First-principles data

DD-PBE0 on HSE06 geometries gives a vacancy–vacancy defect pair (V_As–V_Ga) in gallium arsenide (charge -1, spin 1/2, about Cs symmetry, nucleus: As with 4 Ga at 2.45 to 2.47 Å, 2.47 Å from the atom with the most spin) (remark: this charge is never the stable one; the isotropic part lacks core polarization) an A_iso(⁷⁵As) of 55.4 MHz and a ⁷⁵As anisotropic hyperfine constant b (A∥ = a + 2b) of 16.7 MHz.